{"compound": "GaAlZnP2I2", "system": "atomically thin sheet", "method": "PBE+D3(BJ)", "remark": "doubtful: it includes the strain energy of another functional's geometry", "ΔE_mix vs. isostructural 2D ZnAl2P2I2 and 2D ZnGa2P2I2 [meV atom⁻¹]": -2.580}